{"compound": "Al2HfO5 glass", "system": "Co atom occupying a Hf site, averaged over sites", "method": "DFT-r2SCAN", "remark": "the same calculation in HSE06 failed its lab check; a learned potential made the glass", "transition level ε(0/+1) measured from the VBM [eV]": 0.37, "acceptor ionization energy (-1/0) [eV]": 0.69, "transition level ε(-2/-1) measured from the VBM [eV]": 2.02, "transition level ε(-3/-2) measured from the VBM [eV]": 4.41, "transition level ε(-1/+1) measured from the VBM [eV]": 0.53}
{"compound": "HfO2 glass", "system": "N interstitial, averaged over sites", "method": "DFT-HSE06", "remark": "this method failed its lab check; a learned potential made the glass", "transition level ε(-3/-2) measured from the VBM [eV]": 2.60, "transition level ε(-3/-2) measured down from the CBM [eV]": 3.02, "transition level ε(-1/+1) measured from the VBM [eV]": 2.50, "transition level ε(-1/+1) measured down from the CBM [eV]": 3.12, "transition level ε(-3/-1) measured from the VBM [eV]": 3.04, "transition level ε(-3/-1) measured down from the CBM [eV]": 2.58}
{"compound": "Ta2O5 glass", "system": "Se atom occupying an O site, averaged over sites", "method": "DFT-r2SCAN", "remark": "the same calculation in HSE06 failed its lab check; a learned potential made the glass", "transition level ε(+1/+2) measured from the VBM [eV]": 2.30, "transition level ε(0/+1) measured from the VBM [eV]": 1.56, "acceptor ionization energy (-1/0) [eV]": 3.70, "transition level ε(0/+2) measured from the VBM [eV]": 1.93}
{"compound": "Si3N4 glass", "system": "Lu atom occupying a Si site, averaged over sites", "method": "DFT-r2SCAN", "remark": "the same calculation in HSE06 failed its lab check in oxides; a learned potential made the glass", "acceptor ionization energy (-1/0) [eV]": 0.17}
{"compound": "InGaZnO4 glass", "system": "C interstitial, averaged over sites", "method": "DFT-r2SCAN", "remark": "the same calculation in HSE06 failed its lab check; a learned potential made the glass; only 3 of 6 sites gave a value", "transition level ε(-2/-1) measured from the VBM [eV]": 2.53, "transition level ε(-3/-2) measured from the VBM [eV]": 2.86, "transition level ε(-2/0) measured from the VBM [eV]": 2.59}